crystal & symmetry & method & remark & result \\
\hline
W5Si3 & I4/mcm & r2SCAN & with spin-orbit coupling & ΔE vs. competing phases 32 meV per atom \\
orthorhombic Hf₃YN₄ & Cmmm & r2SCAN & with spin-orbit coupling & ΔE vs. competing phases 41 meV per atom \\
tetragonal InKTe₂ & I4/mcm & r2SCAN+rVV10 & - & ΔE vs. competing phases -93 meV per atom \\
orthorhombic Ga₃Y₃Si & Imm2 & r2SCAN & - & ΔE vs. competing phases 28 meV per atom; D(EF) 0.49 per eV per atom \\